First-principles data

Formula	Space group	Functional	Density of electronic states g(E) within roughly 0.2 eV on either side of the Fermi level [states/eV per atom]
hexagonal B2 Ce1 Co3	P6/mmm	DFT (PBEsol)	0.548